Calculated properties

1. Pnma Co$_{2}$Si(101)/C2/m MgMoO$_{4}$(110) junction: r2SCAN+rVV10 shortest nearest-neighbour distance across the interface 1.79 Å, dipole-induced potential shift at the interface 0.71 eV
2. Fd$\bar{3}$m YIr$_{2}$(100)/P$\bar{3}$1m CaSb$_{2}$O$_{6}$(10$\bar{1}$2) junction: r2SCAN+rVV10 shortest nearest-neighbour distance across the interface 2.21 Å, dipole-induced potential shift at the interface -1.07 eV
3. Im$\bar{3}$m Nb(110)/Pnma InSbS$_{3}$(001) junction: r2SCAN+rVV10 shortest nearest-neighbour distance across the interface 2.40 Å, dipole-induced potential shift at the interface 0.10 eV
4. Pnma Co$_{2}$Si(100)/Pnma Sb$_{2}$S$_{3}$(101) junction: r2SCAN+rVV10 shortest nearest-neighbour distance across the interface 2.10 Å, dipole-induced potential shift at the interface -1.37 eV
5. Cmcm Hf$_{3}$AlN(001)/I4mm Pb$_{2}$ZrTiO$_{6}$(100) [perovskite (110)] junction: r2SCAN+rVV10 shortest nearest-neighbour distance across the interface 2.07 Å, dipole-induced potential shift at the interface 0.25 eV
6. Pm-3m HfIr3(100) on P-421m BaTe3(001): r2SCAN+rVV10 shortest nearest-neighbour distance across the interface 2.59 Å, dipole-induced potential shift at the interface 0.08 eV
7. I4$_{1}$/amd Sn(100)/P3m1 CuScS$_{2}$(11$\bar{2}$0) junction: r2SCAN+rVV10 shortest nearest-neighbour distance across the interface 2.66 Å, dipole-induced potential shift at the interface -0.19 eV
8. Pnma Co2Si(100) on Fd-3m Si(111): r2SCAN+rVV10 shortest nearest-neighbour distance across the interface 2.24 Å
9. P6$_{3}$/mmc NiAs(10$\bar{1}$0)/Pbca HfO$_{2}$(011) junction: r2SCAN+rVV10 shortest nearest-neighbour distance across the interface 1.86 Å, dipole-induced potential shift at the interface 0.96 eV
10. P6$_{3}$/mmc NiAs(10$\bar{1}$0)/P$\bar{4}$m2 AlInAs$_{2}$(100) [zincblende (110)] junction: r2SCAN+rVV10 shortest nearest-neighbour distance across the interface 2.41 Å, dipole-induced potential shift at the interface 0.42 eV
11. Pm$\bar{3}$m Ni$_{3}$Si(111)/P4/nmm AgLaOS(102) junction: r2SCAN+rVV10 shortest nearest-neighbour distance across the interface 1.90 Å, dipole-induced potential shift at the interface 1.50 eV
12. P$\bar{3}$m1 NiTe$_{2}$(0001)/R$\bar{3}$m MgAl$_{2}$Se$_{4}$(0001) junction: r2SCAN+rVV10 shortest nearest-neighbour distance across the interface 3.92 Å, dipole-induced potential shift at the interface 0.23 eV
13. Fddd TiSi$_{2}$(111)/P4$_{2}$/mnm SnO$_{2}$(110) junction: r2SCAN+rVV10 shortest nearest-neighbour distance across the interface 1.72 Å, dipole-induced potential shift at the interface -1.43 eV
14. P$\bar{6}$m2 WC(10$\bar{1}$0)/Pnma Sb$_{2}$Se$_{3}$(100) junction: r2SCAN+rVV10 shortest nearest-neighbour distance across the interface 2.00 Å, dipole-induced potential shift at the interface 0.47 eV
15. Fm$\bar{3}$m YP(100)/C2/c Ba$_{2}$ZnO$_{3}$(001) junction: r2SCAN+rVV10 shortest nearest-neighbour distance across the interface 2.19 Å, dipole-induced potential shift at the interface 1.56 eV
16. I4$_{1}$/amd Zr$_{9}$S$_{2}$(001)/P$\bar{3}$m1 ZrSe$_{2}$(0001) junction: r2SCAN+rVV10 shortest nearest-neighbour distance across the interface 2.59 Å, dipole-induced potential shift at the interface -1.59 eV